DFT results

Within LDA, a sheet of TaW2SnS8 (remark: doubtful) is found to have a workfunction of 5.98 eV. Within PBEsol, a (010)-oriented Mn2ZrWO8 surface in Cmmm (film thickness 3.5 Å) (remark: not the ground state) is found to have a largest single-site spin moment (m_max) of 3.292 μ_B. A film, in (001) orientation, of V4Pd5 (~7 Å thick, outermost Pd replaced by Pt) was studied in PBEsol, where its electronic density of states near the Fermi level (within about 0.2 eV) equals 1.093 states/eV per atom, its spin polarisation of the electronic states near the Fermi level equals 0.96 % and its largest single-site spin moment (m_max) equals 0.360 μ_B. Within TM, a (001) film of ZrAuAl2 (about 13 Å thick (on the ordered crystal's own axes), with In for the outermost Al) is found to have an electronic density of states near the Fermi level (within about 0.2 eV) of 0.687 states/eV per atom. Within LDA, Y3TiGa12 in P4/mmm is found to have an electronic density of states near the Fermi level (within about 0.4 eV) of 0.420 states/eV per atom. Within MACE-MPA-0 (machine-learned potential), a (110)-oriented Hf5Mn4Ga surface in P4/mmm (film thickness 6.7 Å) is found to have an E_surf of 1.88 J/m^2. Ru replacing Ti in TiBiAl2O6 in R3 (sublattice concentration 1/4) was studied in vdW-DF2, where its electronic density of states near the Fermi level (within about 0.4 eV) equals 0.247 states/eV per atom, its spin polarisation of the electronic states near the Fermi level equals 62.38 %, its total spin magnetic moment of the cell equals 2.004 μ_B and its largest single-site spin moment (m_max) equals 0.611 μ_B. Within r2SCAN+D4, a 2D slab of Ga6Te5Se in Cm (2L) is found to have an energy of cleavage of 0.24 J/m^2. La2Rh2Ga in Cmce was studied in SevenNet-l3i5 (machine-learned potential) (remark: doubtful: it relaxed to a cell whose proportions differ from the given one's by over 8%), where its cell volume per atom equals 22.2 Å3/atom. Within v2-sregTM, a (110)-oriented Zr2Ag3 surface in I4/mmm (film thickness 9.5 Å) is found to have an electronic density of states near the Fermi level (within about 0.2 eV) of 0.785 states/eV per atom. Neutral antisite Y on the Sn sublattice in Y6CoSn2 in P31m (27-atom host supercell, chemical potentials taken from the elemental phases) was studied in LDA (remark: doubtful: it includes the strain energy of another functional's geometry), where its formation energy equals 2.05 eV. A 2D slab of MgMn2Cl6 in C2/m (1L nanosheet) was studied in LDA (remark: not the ground state), where its electron affinity equals 4.77 eV. Within r2SCAN+rVV10, Ni replacing Fe in FePt3 in P4/mmm (sublattice concentration 1/8) is found to have a substitution energy E_sub of 0.92 eV. Within PBEsol, CoPt2Ni in R-3m is found to have an electronic density of states near the Fermi level (within about 0.2 eV) of 1.117 states/eV per atom, an average Fermi velocity of 3.624 10⁵ m/s, a spin polarisation of the electronic states near the Fermi level of -61.12 %, a Voigt–Reuss–Hill shear modulus of 116.4 GPa, an E_VRH of 302.9 GPa and an elastic constant C11 of 445.4 GPa. Within r2SCAN+rVV10, Pd4P in I41/a is found to have a cell volume per atom of 14.6 Å3/atom. A (111) film of Mn3Rh (about 8 Å thick, with Ir for the outermost Mn) was studied in BLYP (remark: doubtful), where its electronic density of states near the Fermi level (within about 0.2 eV) equals 1.182 states/eV per atom. Within r2SCAN+D3(BJ), a 2D slab of InSe3 in P1 (1L nanosheet) is found to have an energy of cleavage of 0.30 J/m^2. Within HISS, a (110)-oriented TaMnCo2 surface in Fm-3m (film thickness 4.2 Å) is found to have an electronic density of states near the Fermi level (within about 0.2 eV) of 0.247 states/eV per atom, a spin polarisation of the electronic states near the Fermi level of 39.34 % and a largest single-site spin moment (m_max) of 4.282 μ_B. Within HSE06, a neutral Ga monovacancy (next to 2 As and 2 P) in Ga3Al4P2As5 in I-4m2 (28-atom supercell) is found to have a calculated maximum gap around the Fermi energy of 1.631 eV and a calculated electronic gap between occupied and empty levels of 0.000 eV. Within WC, a (0001)-oriented Ba3CrN3 surface in P63/m (film thickness 10.8 Å) is found to have an ionization potential of 1.23 eV. A neutral Zr interstitial in Pt3ZrTeSe7 in P3m1 (36-atom cell) was studied in rVV10, where its electronic density of states near the Fermi level (within about 0.4 eV) equals 0.426 states/eV per atom. Sb replacing Te (4-fold site) in Sc4GeTe4 in C2/m (sublattice concentration 1/24) was studied in SG4, where its electronic density of states near the Fermi level (within about 0.4 eV) equals 0.224 states/eV per atom. Within HSE06, a (110)-oriented Bi2SeO6 surface in Ccce (film thickness 5.3 Å) is found to have a calculated VBM–CBM gap of 4.38 eV. F replacing O (next to 4 La) in La2NbO5 in I4/m (sublattice concentration 1/20) was studied in PBEsol, where its cell length a equals 8.914 angstrom, its c-axis length equals 6.116 angstrom, its average bond length at the dopant site (4 nearest neighbors) equals 2.529 angstrom and its ΔV_atom/V_atom equals -0.140 %. Within HSE06, Y8PTe4Se3 in R-3m is found to have an electronic density of states near the Fermi level (within about 0.4 eV) of 0.319 states/eV per atom. Neutral antisite Bi on the Cu sublattice in Cs5CuBi2 in R-3m (32-atom supercell) was studied in PBEsol (remark: doubtful), where its calculated maximum gap around the Fermi energy equals 0.349 eV. Neutral antisite As on the N sublattice in In3GaN2As2 in Cmm2 (32-atom supercell) was studied in HSE06, where its electronic density of states near the Fermi level (within about 0.4 eV) equals 0.088 states/eV per atom. N replacing O (next to 4 Mg and 2 Zn) in MgZnO2 in P2/m (sublattice concentration 1/16) was studied in PBEsol, where its total spin magnetic moment of the cell equals 1 μ_B and its largest single-site spin moment (m_max) equals 0.409 μ_B. A neutral K monovacancy in K2Li3I5 in C2/m (30-atom host supercell, chemical potentials taken from the elemental phases) was studied in r2SCAN, where its formation energy equals 4.46 eV. Within HSE06, Se replacing Be in beryllium monoxide (BeO) in P42/mnm (Se doping level: 6.25%) is found to have a cell length a of 4.748 angstrom, a c-axis length of 2.710 angstrom, an average bond length at the dopant site (4 nearest neighbors) of 2.116 angstrom and a ΔV_atom/V_atom of 7.690 %. The neutral Pd self-interstitial in CaSc2Pd2 in P4/mbm (30-atom supercell) was studied in r2SCAN, where its maximum host-atom displacement equals 0.783 angstrom. P substituting for O (2-fold site) in GdSeO3Cl in Pnma (1 in 12) was studied in r2SCANh, where its calculated maximum gap around the Fermi energy equals 1.648 eV, its calculated electronic gap between occupied and empty levels equals 1.570 eV, its total spin magnetic moment of the cell equals 29 μ_B and its largest single-site spin moment (m_max) equals 6.948 μ_B.